Simulation summary

Crystal & Space group & Case & Functional & Result \\
\hline
Y$_{3}$Mg$_{5}$ & I4/mmm & lattice fixed to that of Mg$_{5}$Sc$_{3}$ & DFT-HSE06 & density of states within about 0.2 eV of the Fermi level 0.563 states/eV per atom \\
La$_{2}$In & I4/mmm & - & DFT-PBEsol & density of states within about 0.2 eV of the Fermi level 1.197 states/eV per atom; mean Fermi velocity 3.532 10⁵ m/s; Drude plasma energy (mean over directions) 4.212 eV; Drude plasma energy (in the basal plane) 4.520 eV; Drude plasma energy (along c) 3.517 eV; resistivity times mean free path, ρλ (mean over directions) 11.12 10⁻¹⁶ Ω m² \\